Computed values

| compound | space group | case | method | remark | result |
|---|---|---|---|---|---|
| Ca3Pt4Zn7 | P-1 | Cd substituting for Ca (18-fold site), 1 in 6 | PBEsol | - | density of states within about 0.4 eV of the Fermi level 0.382 states/eV per atom |
| trigonal HgCdSeTe | P3m1, trigonal | neutral tellurium antisite on the cadmium site (next to 4 Se), relative to the pure elements, supercell of 32 atoms | r²SCAN | - | formation energy 2.47 eV |
| hexagonal Zr5BSn3 | P63/mcm, hexagonal | indium substitutional on tin, 1 of 12 replaced | PBEsol | - | density of states within about 0.4 eV of the Fermi level 0.630 states/eV per atom |
| monoclinic Ga25In2Hf9 | C2/m, monoclinic | pair in the close arrangement | HSE06 | - | density of states within about 0.4 eV of the Fermi level 0.219 states/eV per atom |
| orthorhombic BiNa2Rb | Pmmn, orthorhombic | - | r²SCAN | doubtful: the gap is so narrow that the bands may be inverted | mean electron effective mass 0.07 m_e |
| tetragonal Zn5NbHf4(101) surface | P4/mmm, tetragonal | film thickness 9.8 Å | optB88-vdW | - | calculated band gap 0.00 eV |
| AlTa2 | - | (101)-oriented film, roughly 10 Å in thickness, outermost Al sites occupied by Ga | r²SCAN | - | density of states within about 0.2 eV of the Fermi level 0.747 states/eV per atom |
| orthorhombic MoWSiGe3 | Amm2, orthorhombic | - | SevenNet-l3i5 (machine-learned potential) | - | volume 14.9 Å³/atom |
| monoclinic CdZnCa2As2 | P2/m, monoclinic | - | PBEsol | - | volume 23.7 Å³/atom |
| orthorhombic AlZn5Sr6 | Cmmm, orthorhombic | - | PBEsol | - | density of states within about 0.4 eV of the Fermi level 0.670 states/eV per atom; shear modulus (Hill average) 19.49 GPa; Young's modulus (Hill average) 47.78 GPa; Poisson's ratio (Hill average) 0.226; longitudinal speed of sound in a polycrystal 3.577 km/s; transverse speed of sound in a polycrystal 2.129 km/s |
| Hg2Zn6S6TeSe | Pm | - | PBEsol | - | volume 22.0 Å³/atom |
| orthorhombic GeSi5(100) surface | Pmn21, orthorhombic | H-capped slab of thickness 7.7 Å | PET-OMAD-S (machine-learned potential) | - | surface energy relative to the bulk and H2 molecules 0.167 J/m² |
| orthorhombic CuNiY | Pmma, orthorhombic | - | PBEsol | - | density of states within about 0.2 eV of the Fermi level 0.654 states/eV per atom |
| RbSrCl2Br | P4/mbm | - | PBEsol+D3(BJ) | doubtful | hole mass (harmonic mean over directions) 2.078 m_e |
| orthorhombic ZnCu3Ca2 | Fmmm, orthorhombic | neutral missing zinc atom, 36 atoms/cell | BEEF-vdW | - | density of states within about 0.4 eV of the Fermi level 0.459 states/eV per atom |
| Ga5AlSn | P4/mmm | neutral H interstitial, 28-atom cell, from the pure elements | HSE06 | doubtful: it includes the strain energy of another functional's geometry | formation energy 1.47 eV |
| PtAgBi6 | R-3 | (11-20) surface, 10.5 Å film | PBEsol | - | work function 4.13 eV |
| MgTl2MnF6 | Fm-3m | O substituting for F, 1 in 18 | r²SCAN | - | lattice constant a 8.264 Å; mean distance from the doped site to its 2 nearest neighbours 1.922 Å; change in volume per atom -1.570 % |
| rhombohedral nickel phosphorus triselenide (NiPSe3) | R-3, rhombohedral | nanosheet, 2L | rev-vdW-DF2 | not the ground state | work function 5.01 eV |
| cubic BiAgCaSr | F-43m, cubic | neutral bismuth antisite on the strontium site, 32 atoms/cell | r²SCAN | doubtful: the moment doesn't fit the electron count, so bands are partly filled on this k-mesh | calculated gap between filled and empty levels 0.000 eV |
| monoclinic niobium ditelluride | C2/m, monoclinic | cadmium substitutional on niobium (site 2 of 2), 1 of 9 replaced | r2SCAN+SOC | - | density of states within about 0.4 eV of the Fermi level 0.513 states/eV per atom |
| trigonal Cr2TiO6 | P-31m, trigonal | - | r²SCAN | - | density of states within about 0.4 eV of the Fermi level 0.397 states/eV per atom; spin polarisation near the Fermi level 100 %; largest spin moment on one atom 2.177 μB |
| orthorhombic Al4In3N7 | Imm2, orthorhombic | - | r²SCAN | - | calculated widest gap near the Fermi level 1.225 eV; calculated gap between filled and empty levels 1.225 eV |
| rhombohedral Ga4Co2RuY | R-3m, rhombohedral | zinc substitutional on gallium (13-fold site), 1 of 16 replaced | PBEsol | - | density of states within about 0.4 eV of the Fermi level 0.640 states/eV per atom |